Simulation summary

When V4WCr3 (space group #47) is calculated with r²SCAN, the site-projected magnetic moment of W is 0.12 Bohr magnetons.

When KTl2AsI6 (space group #146) is calculated with r²SCAN+rVV10, the As NQCC (absolute value) is 2.76 MHz and the frequency of the uppermost As NQR line is 1.38 MHz.

When HgGe2S2 (space group #166) is calculated with r²SCAN+rVV10, the n-type DOS effective mass is 0.93 m_0, the effective conduction band density of states (300 K) is 2.2e+19 cm^-3, the energy of the next conduction band above the lowest one is 0.34 eV, the effective mass (holes) is 0.50 m_0, the m*_DOS,h is 1.6 m_0 and the hole effective density of states (Nv) at 300 K is 5.1e+19 cm^-3.

We ran r²SCAN on Pu2C3-type yttrium sesquicarbide and found that its Vzz(Y) is -6.11 ×10²¹ V/m², its asymmetry parameter of the electric field gradient at Y is 0.00, its Vzz(C) is -4.15 ×10²¹ V/m² and its asymmetry parameter of the electric field gradient at C is 0.44.

When YMn2Al2C (space group #123) is calculated with r²SCAN, the net spin moment is 0.00 μB/atom.

When PrRhZn (space group #62) is calculated with r²SCAN, the N_5d(EF) of Pr in states/(eV·Pr atom) is 0.64, the N_4d(EF) of Rh in states/(eV·Rh atom) is 0.30 and the N_3d(EF) of Zn in states/(eV·Zn atom) is 0.008.

We ran r²SCAN on Co2Ni5 (space group C2/c) and found that its compression modulus is 222 GPa.

When Ca3MgSe4 (space group #123) is calculated with r²SCAN+rVV10, the band gap pressure coefficient is -45.9 meV/GPa, the calculated ∂Eg/∂(ln V) is 2.57 eV, the calculated derivative of the smallest direct gap with respect to ln V is 2.57 eV and the bulk modulus B is 56.1 GPa.

We ran r²SCAN on Ti2Ir9Zn (space group P4/mmm) and found that its L* value is 83, its CIE a* is -1, its b* coordinate in CIELAB colour space is -3 and its chroma in the CIE L*a*b* colour space is 3.

When AgAu6In (space group #38) is calculated with r²SCAN, the formation enthalpy is -0.08 eV atom⁻¹.

We ran r²SCAN on Ca2IrAl3 (space group P63/mmc) and found that its wavelength at the reflectance minimum is 550 nm and its R at the reflectance dip is 49 %.

When Cs2CrPu3O12 (space group #12) is calculated with r²SCAN+U, the Vzz(Cs) is -1.21 ×10²¹ V/m², the asymmetry parameter of the electric field gradient at Cs is 0.63, the Cs NQCC (absolute value) is 0.100 MHz, the frequency of the uppermost Cs NQR line is 0.021 MHz, the Vzz(Cr) is 2.28 ×10²¹ V/m² and the asymmetry parameter of the electric field gradient at Cr is 0.28.

When Rh2NbGe (space group #139) is calculated with r²SCAN, the compression modulus is 233 GPa.

We ran r²SCAN on YMo2SbO9 (space group #15) and found that its elastic stiffness C46 is -0.3 GPa.

We ran r²SCAN+rVV10 on Mg2CdBr6·12H2O (space group #148) and found that its n-type DOS effective mass is 0.52 m_0, its effective conduction band density of states (300 K) is 9.3e+18 cm^-3, its energy of the next conduction band above the lowest one is 1.63 eV, its effective mass (holes) is 22 m_0, its m*_DOS,h is 17 m_0 and its hole effective density of states (Nv) at 300 K is 1.8e+21 cm^-3.

We ran r²SCAN on SrRhPdSnSb (space group #129) and found that its Vzz(Sb) is 0.62 ×10²¹ V/m², its asymmetry parameter of the electric field gradient at Sb is 0.00, its Sb NQCC (absolute value) is 8.17 MHz and its frequency of the uppermost Sb NQR line is 2.45 MHz.